We ran harmonic transition-state theory on optB88-vdW//rev-vdW-DF2 on the reaction CHNH2* → NH2* + CH* on Al-terminated RuAl(100) (remark: the same calculation in rev-vdW-DF2 missed its lab check on barriers) and found that its log10 of the forward rate coefficient in s⁻¹ at 200 °C is 8.0, its log10 of the forward rate coefficient in s⁻¹ at 300 °C is 9.0, its log10 of the forward rate coefficient in s⁻¹ at 400 °C is 9.7 and its 300 °C reverse rate constant per site at unit coverages, log10(k/s⁻¹) is 0.4.